Simulation summary

PET-OMat-S (machine-learned potential) predicts that a (100)-oriented surface of NiCaPN [No. 129] (9.0 Å thick layer) has a surface energy σ of 1.18 J/m². HSE06 gives a (10-10)-oriented surface of Ga4Cu2NiSr [No. 166] (4.7 Å thick layer) (remark: doubtful: it includes the strain energy of another functional's geometry) a surface energy σ of 0.96 J/m². r2SCAN predicts that a (10-11)-oriented surface of SnKF3 [No. 148] (10.7 Å thick layer) has a surface energy σ of 0.28 J/m². SG4 gives a (100)-oriented surface of Ag2W5 [No. 12] (9.2 Å thick layer) (remark: doubtful: it includes the strain energy of another functional's geometry) a surface energy σ of 1.74 J/m². PBEsol gives a (100)-oriented surface of In3Ir [No. 62] (3.7 Å thick layer) a surface energy σ of 0.86 J/m². r2SCAN+SOC gives a (010)-oriented surface of MoPt2-type Pt2W (9.9 Å thick layer) a surface energy σ of 3.14 J/m². TM predicts that a (001)-oriented surface of GaScO3 [No. 15] (5.3 Å thick layer) (remark: doubtful: it includes the strain energy of another functional's geometry) has a surface energy σ of 1.46 J/m². PBEsol predicts that a (001)-oriented surface of ordered LiTe0.5S1.5 [No. 14] (11.5 Å thick layer) has a surface energy σ of 0.27 J/m². PBEsol predicts that the (100) surface of Cu8P [I4/mmm] (15.1 Å film) has a surface energy σ of 1.72 J/m². LDA gives the (11-20) surface of CsBr3 [R-3m] (16.0 Å film) (remark: doubtful: it includes the strain energy of another functional's geometry) a surface energy σ of 0.15 J/m². LDA predicts that a (010)-oriented surface of Al2CuNi2Ti [No. 38] (8.5 Å thick layer) (remark: doubtful: it includes the strain energy of another functional's geometry) has a surface energy σ of 1.82 J/m². r2SCAN predicts that the (0001) surface of CaMg3Cu3 [P63/m] (6.3 Å film) has a surface energy σ of 1.00 J/m². LDA predicts that a (10-11)-oriented surface of Sn3Au2 [No. 167] (8.8 Å thick layer) (remark: doubtful: it includes the strain energy of another functional's geometry) has a surface energy σ of 0.64 J/m². r2SCAN+D3(BJ)-ATM gives the (100) surface of LaAg2Al2 [P4/nmm] (13.2 Å film) a surface energy σ of 1.35 J/m². r2SCAN+D3(BJ)-ATM gives a (100)-oriented surface of Ba2OHI [No. 12] (12.2 Å thick layer) a surface energy σ of 0.42 J/m². HSE06 gives a (110)-oriented surface of ScYGe2 [No. 26] (9.4 Å thick layer) (remark: doubtful: it includes the strain energy of another functional's geometry) a surface energy σ of 1.32 J/m². EAM (force field) gives a (11-20)-oriented surface of Cu3NiCo2 [No. 156] (3.7 Å thick layer) a surface energy σ of 1.97 J/m². MACE-MPA-0 (machine-learned potential) gives a (101)-oriented surface of W4VNb5 [No. 123] (9.4 Å thick layer) a surface energy σ of 3.08 J/m². TM gives a (010)-oriented surface of ZnCsAs [No. 12] (10.4 Å thick layer) (remark: doubtful: it includes the strain energy of another functional's geometry) a surface energy σ of 0.55 J/m². PBEsol predicts that the (110) surface of Sc3Te4 [C2/m] (3.9 Å film) has a surface energy σ of 0.58 J/m². r2SCAN predicts that a (100)-oriented surface of In5Ir [No. 140] (7.1 Å thick layer) has a surface energy σ of 0.65 J/m². r2SCAN+SOC gives a (11-20)-oriented surface of TlGeSbBr6 [No. 149] (7.1 Å thick layer) (remark: doubtful: it includes the strain energy of another functional's geometry) a surface energy σ of 0.08 J/m². r2SCAN+SOC predicts that a (0001)-oriented surface of Cu8Ag [No. 148] (18.8 Å thick layer) (remark: doubtful: it includes the strain energy of another functional's geometry) has a surface energy σ of 1.59 J/m². PBEsol predicts that a (110)-oriented surface of Sn3ZnMg4 [No. 123] (6.8 Å thick layer) has a surface energy σ of 0.63 J/m².